First-principles data

beta-silicon nitride, P substitutional on Si, +1 charge state, 1 × 10²⁰ defects per cm³, excluding scattering by free carriers, isotropic average / r2SCAN + T-matrix and Boltzmann transport (remark: this method missed its lab check on dopants that give free carriers; the defect's scattering is probably a little low; this method makes the pure crystal's conductivity far too high) / increase in thermal resistivity at 300 K 0.43 m K/kW